With HSE06 on r²SCAN+rVV10 geometries, we obtain for polar orthorhombic (Pca21) Hf0.5Zr0.5O2 with Sc on 6.25% of the cation sites and compensating vacancies on 1.56% of the O sites (clamped to the polar phase's (001) plane at 0% biaxial strain, in its own lowest orientation, one quasi-random Hf15Zr15Sc2O63 cell) (remark: not checked against measurements) a highest occupied level relative to that of the polar Pca2_1 film, aligned at the anions of 0.00 eV and an E_CBM − E_CBM(polar Pca21 film), aligned at the anions of 0.00 eV.
With HSE06 on r²SCAN+rVV10 geometries, we obtain for Ti-doped orthorhombic Pbcn Hf0.5Zr0.5O2 with 6.25% of cation sites doped (-2% biaxial strain relative to the polar phase's (001) plane, lowest-energy orientation for this phase, one Hf15Zr15Ti2O64 SQS cell) (remark: not checked against measurements) a highest occupied level relative to that of the polar Pca2_1 film, aligned at the anions of -0.41 eV and an E_CBM − E_CBM(polar Pca21 film), aligned at the anions of 0.14 eV.
Calculations on La-substituted polar orthorhombic Hf0.5Zr0.5O2 with La on 6.25% of cation sites and 1.56% of the O sites vacant to compensate it (-3% biaxial strain relative to the polar phase's (111) plane, lowest-energy orientation for this phase, one Hf15Zr15La2O63 SQS cell) with HSE06 on r²SCAN+rVV10 geometries (remark: not checked against measurements) yield a highest occupied level relative to that of the polar Pca2_1 film, aligned at the anions of -0.01 eV and an E_CBM − E_CBM(polar Pca21 film), aligned at the anions of 0.01 eV.
With HSE06 on r²SCAN+rVV10 geometries, we obtain for antipolar o-HfO2 (Pbca) with 3.12% Ba cation substitution compensated by 1.56% vacancies on the O sublattice (-2% biaxial strain relative to the polar phase's (111) plane, lowest-energy orientation for this phase, one Hf31BaO63 SQS cell) (remark: not checked against measurements) a highest occupied level relative to that of the polar Pca2_1 film, aligned at the anions of -0.08 eV and an E_CBM − E_CBM(polar Pca21 film), aligned at the anions of 0.19 eV.
Calculations on the tetragonal (P42/nmc) phase of ZrO2 doped with Al on 6.25% of cation sites, with 1.56% of the O sites vacant for charge compensation (+1% biaxial strain relative to the polar phase's (001) plane, lowest-energy orientation for this phase, one Zr30Al2O63 SQS cell) with HSE06 on r²SCAN+rVV10 geometries (remark: not checked against measurements; the tetragonal cell is distorted, and is tetragonal only on average) yield a highest occupied level relative to that of the polar Pca2_1 film, aligned at the anions of -0.11 eV and an E_CBM − E_CBM(polar Pca21 film), aligned at the anions of 0.08 eV.
With HSE06 on r²SCAN+rVV10 geometries, we obtain for the polar o-phase of Hf0.5Zr0.5O2 (Pca2₁) (-3% biaxial strain relative to the polar phase's (111) plane, lowest-energy orientation for this phase, one Hf16Zr16O64 SQS cell) (remark: not checked against measurements) a highest occupied level relative to that of the polar Pca2_1 film, aligned at the anions of 0.00 eV and an E_CBM − E_CBM(polar Pca21 film), aligned at the anions of 0.00 eV.
Calculations on Sr-substituted polar orthorhombic ZrO2 with Sr on 3.12% of cation sites and 1.56% of the O sites vacant to compensate it (+2% biaxial strain relative to the polar phase's (111) plane, lowest-energy orientation for this phase, one Zr31SrO63 SQS cell) with HSE06 on r²SCAN+rVV10 geometries (remark: not checked against measurements) yield a highest occupied level relative to that of the polar Pca2_1 film, aligned at the anions of 0.00 eV and an E_CBM − E_CBM(polar Pca21 film), aligned at the anions of 0.00 eV.
With HSE06 on r²SCAN+rVV10 geometries, we obtain for t-phase ZrO2 (space group P42/nmc) with 6.25 cation% Ti (-1% biaxial strain relative to the polar phase's (111) plane, lowest-energy orientation for this phase, one Zr30Ti2O64 SQS cell) (remark: not checked against measurements) a highest occupied level relative to that of the polar Pca2_1 film, aligned at the anions of -0.13 eV and an E_CBM − E_CBM(polar Pca21 film), aligned at the anions of 0.27 eV.
With HSE06 on r²SCAN+rVV10 geometries, we obtain for tetragonal P42/nmc HfO2 (epitaxially strained to the (111) plane of the polar phase at +1% biaxial strain, in its own lowest-energy orientation) (remark: not checked against measurements) a highest occupied level relative to that of the polar Pca2_1 film, aligned at the anions of -0.17 eV and an E_CBM − E_CBM(polar Pca21 film), aligned at the anions of 0.09 eV.
Calculations on Y- and Nb-codoped o-ZrO2 (Pca2₁), Y at 6.25% and Nb at 6.25% of the cation sublattice (-2% biaxial strain relative to the polar phase's (001) plane, lowest-energy orientation for this phase, one Zr28Y2Nb2O64 SQS cell) with HSE06 on r²SCAN+rVV10 geometries (remark: not checked against measurements) yield a highest occupied level relative to that of the polar Pca2_1 film, aligned at the anions of -0.04 eV and an E_CBM − E_CBM(polar Pca21 film), aligned at the anions of -0.06 eV.
With HSE06 on r²SCAN+rVV10 geometries, we obtain for cerium-doped Hf0.5Zr0.5O2 in the polar Pca2_1 phase, Ce on 6.25% of cation sites (+2% biaxial strain relative to the polar phase's (001) plane, lowest-energy orientation for this phase, one Hf15Zr15Ce2O64 SQS cell) (remark: not checked against measurements) a highest occupied level relative to that of the polar Pca2_1 film, aligned at the anions of -0.01 eV and an E_CBM − E_CBM(polar Pca21 film), aligned at the anions of 0.05 eV.
With HSE06 on r²SCAN+rVV10 geometries, we obtain for antipolar orthorhombic (Pbca) HfO2 with Si on 6.25% of the cation sites (clamped to the polar phase's (111) plane at -2% biaxial strain, in its own lowest orientation, one quasi-random Hf30Si2O64 cell) (remark: not checked against measurements) a highest occupied level relative to that of the polar Pca2_1 film, aligned at the anions of 0.19 eV and an E_CBM − E_CBM(polar Pca21 film), aligned at the anions of -0.32 eV.
With HSE06 on r²SCAN+rVV10 geometries, we obtain for antipolar orthorhombic (Pbca) Hf0.5Zr0.5O2 with Y on 6.25% of the cation sites and compensating vacancies on 1.56% of the O sites (clamped to the polar phase's (111) plane at -2% biaxial strain, in its own lowest orientation, one quasi-random Hf15Zr15Y2O63 cell) (remark: not checked against measurements) a highest occupied level relative to that of the polar Pca2_1 film, aligned at the anions of -0.10 eV and an E_CBM − E_CBM(polar Pca21 film), aligned at the anions of -0.04 eV.
Calculations on P21/c ZrO2 (epitaxially strained to the (111) plane of the polar phase at -3% biaxial strain, in its own lowest-energy orientation) with HSE06 on r²SCAN+rVV10 geometries (remark: not checked against measurements) yield a highest occupied level relative to that of the polar Pca2_1 film, aligned at the anions of -0.06 eV and an E_CBM − E_CBM(polar Pca21 film), aligned at the anions of -0.11 eV.
Calculations on antipolar o-Hf0.5Zr0.5O2 (Pbca) with 6.25% Al cation substitution compensated by 1.56% vacancies on the O sublattice (-1% biaxial strain relative to the polar phase's (001) plane, lowest-energy orientation for this phase, one Hf15Zr15Al2O63 SQS cell) with HSE06 on r²SCAN+rVV10 geometries (remark: not checked against measurements) yield a highest occupied level relative to that of the polar Pca2_1 film, aligned at the anions of -0.04 eV and an E_CBM − E_CBM(polar Pca21 film), aligned at the anions of 0.12 eV.
Calculations on antipolar o-ZrO2 (Pbca) with 3.12% Ca cation substitution compensated by 1.56% vacancies on the O sublattice (-1% biaxial strain relative to the polar phase's (001) plane, lowest-energy orientation for this phase, one Zr31CaO63 SQS cell) with HSE06 on r²SCAN+rVV10 geometries (remark: not checked against measurements) yield a highest occupied level relative to that of the polar Pca2_1 film, aligned at the anions of -0.11 eV and an E_CBM − E_CBM(polar Pca21 film), aligned at the anions of 0.05 eV.
Calculations on Sr-substituted polar orthorhombic HfO2 with Sr on 3.12% of cation sites and 1.56% of the O sites vacant to compensate it (-2% biaxial strain relative to the polar phase's (111) plane, lowest-energy orientation for this phase, one Hf31SrO63 SQS cell) with HSE06 on r²SCAN+rVV10 geometries (remark: not checked against measurements) yield a highest occupied level relative to that of the polar Pca2_1 film, aligned at the anions of 0.00 eV and an E_CBM − E_CBM(polar Pca21 film), aligned at the anions of 0.00 eV.
Calculations on antipolar orthorhombic (Pbca) Hf0.5Zr0.5O2 with Mg on 3.12% of the cation sites and compensating vacancies on 1.56% of the O sites (clamped to the polar phase's (111) plane at 0% biaxial strain, in its own lowest orientation, one quasi-random Zr16Hf15MgO63 cell) with HSE06 on r²SCAN+rVV10 geometries (remark: not checked against measurements) yield a highest occupied level relative to that of the polar Pca2_1 film, aligned at the anions of -0.11 eV and an E_CBM − E_CBM(polar Pca21 film), aligned at the anions of 0.06 eV.
With HSE06 on r²SCAN+rVV10 geometries, we obtain for silicon-doped Hf0.5Zr0.5O2 in the polar Pca2_1 phase, Si on 6.25% of cation sites (-2% biaxial strain relative to the polar phase's (001) plane, lowest-energy orientation for this phase, one Hf15Zr15Si2O64 SQS cell) (remark: not checked against measurements) a highest occupied level relative to that of the polar Pca2_1 film, aligned at the anions of -0.04 eV and an E_CBM − E_CBM(polar Pca21 film), aligned at the anions of 0.09 eV.
With HSE06 on r²SCAN+rVV10 geometries, we obtain for polar orthorhombic (Pca21) ZrO2 with Mg on 3.12% of the cation sites and compensating vacancies on 1.56% of the O sites (clamped to the polar phase's (001) plane at -2% biaxial strain, in its own lowest orientation, one quasi-random Zr31MgO63 cell) (remark: not checked against measurements) a highest occupied level relative to that of the polar Pca2_1 film, aligned at the anions of -0.05 eV and an E_CBM − E_CBM(polar Pca21 film), aligned at the anions of -0.05 eV.
With HSE06 on r²SCAN+rVV10 geometries, we obtain for titanium-doped HfO2 in the polar Pca2_1 phase, Ti on 6.25% of cation sites (0% biaxial strain relative to the polar phase's (111) plane, lowest-energy orientation for this phase, one Hf30Ti2O64 SQS cell) (remark: not checked against measurements) a highest occupied level relative to that of the polar Pca2_1 film, aligned at the anions of 0.00 eV and an E_CBM − E_CBM(polar Pca21 film), aligned at the anions of 0.00 eV.
Calculations on cerium-doped HfO2 in the polar Pca2_1 phase, Ce on 6.25% of cation sites (-1% biaxial strain relative to the polar phase's (111) plane, lowest-energy orientation for this phase, one Hf30Ce2O64 SQS cell) with HSE06 on r²SCAN+rVV10 geometries (remark: not checked against measurements) yield a highest occupied level relative to that of the polar Pca2_1 film, aligned at the anions of 0.00 eV and an E_CBM − E_CBM(polar Pca21 film), aligned at the anions of 0.00 eV.
With HSE06 on r²SCAN+rVV10 geometries, we obtain for the tetragonal (P42/nmc) phase of ZrO2 doped with Sc on 6.25% of cation sites, with 1.56% of the O sites vacant for charge compensation (+1% biaxial strain relative to the polar phase's (111) plane, lowest-energy orientation for this phase, one Zr30Sc2O63 SQS cell) (remark: not checked against measurements) a highest occupied level relative to that of the polar Pca2_1 film, aligned at the anions of -0.17 eV and an E_CBM − E_CBM(polar Pca21 film), aligned at the anions of 0.44 eV.
Calculations on cerium-doped ZrO2 in the polar Pca2_1 phase, Ce on 6.25% of cation sites (-1% biaxial strain relative to the polar phase's (111) plane, lowest-energy orientation for this phase, one Zr30Ce2O64 SQS cell) with HSE06 on r²SCAN+rVV10 geometries (remark: not checked against measurements) yield a highest occupied level relative to that of the polar Pca2_1 film, aligned at the anions of 0.00 eV and an E_CBM − E_CBM(polar Pca21 film), aligned at the anions of 0.00 eV.
Calculations on Y-substituted polar orthorhombic ZrO2 with Y on 6.25% of cation sites and 1.56% of the O sites vacant to compensate it (-1% biaxial strain relative to the polar phase's (111) plane, lowest-energy orientation for this phase, one Zr30Y2O63 SQS cell) with HSE06 on r²SCAN+rVV10 geometries (remark: not checked against measurements) yield a highest occupied level relative to that of the polar Pca2_1 film, aligned at the anions of 0.00 eV and an E_CBM − E_CBM(polar Pca21 film), aligned at the anions of 0.00 eV.
Calculations on tetragonal (P42/nmc) ZrO2 with Si on 6.25% of the cation sites (clamped to the polar phase's (111) plane at 0% biaxial strain, in its own lowest orientation, one quasi-random Zr30Si2O64 cell) with HSE06 on r²SCAN+rVV10 geometries (remark: not checked against measurements) yield a highest occupied level relative to that of the polar Pca2_1 film, aligned at the anions of -0.15 eV and an E_CBM − E_CBM(polar Pca21 film), aligned at the anions of 0.20 eV.
With HSE06 on r²SCAN+rVV10 geometries, we obtain for antipolar orthorhombic (Pbca) ZrO2 with Gd on 6.25% of the cation sites and compensating vacancies on 1.56% of the O sites (clamped to the polar phase's (001) plane at -1% biaxial strain, in its own lowest orientation, one quasi-random Zr30Gd2O63 cell) (remark: not checked against measurements; 4f levels left out) a highest occupied level relative to that of the polar Pca2_1 film, aligned at the anions of -0.10 eV and an E_CBM − E_CBM(polar Pca21 film), aligned at the anions of -0.28 eV.
Calculations on polar orthorhombic (Pca21) HfO2 with Ca on 3.12% of the cation sites and compensating vacancies on 1.56% of the O sites (clamped to the polar phase's (001) plane at +3% biaxial strain, in its own lowest orientation, one quasi-random Hf31CaO63 cell) with HSE06 on r²SCAN+rVV10 geometries (remark: not checked against measurements) yield a highest occupied level relative to that of the polar Pca2_1 film, aligned at the anions of -0.09 eV and an E_CBM − E_CBM(polar Pca21 film), aligned at the anions of 0.06 eV.
With HSE06 on r²SCAN+rVV10 geometries, we obtain for monoclinic (P21/c) ZrO2 with Ge on 6.25% of the cation sites (clamped to the polar phase's (111) plane at +2% biaxial strain, in its own lowest orientation, one quasi-random Zr30Ge2O64 cell) (remark: not checked against measurements; the polar phase is strongly distorted) a highest occupied level relative to that of the polar Pca2_1 film, aligned at the anions of 0.08 eV and an E_CBM − E_CBM(polar Pca21 film), aligned at the anions of -0.30 eV.